Calculated properties

## low-density a-InGaZnO$_{4}$ model with ρ = 5.24 g·cm⁻³, Ga atom (bonded to 4 O; 2.42 Å from the defect) at interstitial H (charge +1; as a hydroxyl; nearest metals Ga at 2.4 Å, Ga at 2.5 Å, Zn at 2.9 Å, Zn at 3.1 Å and Ga at 3.2 Å)
r²SCAN results
remark: not checked against measurements; a learned potential made the glass; without the cell's charged background, about 0.2 eV higher per unit of positive charge; with the core hole its sign may differ
initial-state Ga 1s core-level shift (CLS) from the mean Ga binding energy in the defect-free film: 0.09 eV
initial-state ΔBE(Ga 1s) vs. the same atom without the defect: 0.24 eV